MGGAC predicts that a (110)-oriented surface of AuAgSb (F-43m) (9.1 Å slab) (remark: doubtful) has a work function of 5.0 eV.
BEEF-vdW gives a (100)-cut slab of Cr₄Ru (~10 Å slab cut parallel to {210} of the cubic parent structure, with W occupying the outermost Cr sites) a work function of 4.5 eV.